Crystal & Space group & Theory & Drude plasma frequency [eV] & Root-mean-square Fermi velocity [×10⁵ m/s] & ρ_0 × λ [×10⁻¹⁶ Ω m²] & Lowest Drude plasma frequency [eV] & max. plasma freq. [eV] & Resistivity × MFP along the best axis [×10⁻¹⁶ Ω m²] \\
\hline
Fe-Rh-Pd compound FeRh2Pd & No. 166 & r2SCAN & 6.04 & 3.85 & 6.05 & 4.08 & 6.82 & 4.92 \\